Calculated properties

Calculations on a Zn atom (bonded to 3 O; to 4 O without the defect; 1.75 Å from the defect) at an O vacancy (charge 0; the missing O was bonded to 3 In and 1 Zn; nearest metals Zn at 1.7 Å, In at 1.8 Å, In at 2.6 Å, In at 3.1 Å and In at 3.3 Å) in amorphous InGaZnO$_4$ cooled from the melt at 3 K/ps with r²SCAN (remark: such values missed their lab check; a learned potential made the glass) yield a nuclear quadrupole coupling constant C_Q of ⁶⁷Zn of -19.9 MHz and an EFG asymmetry parameter η of 0.83.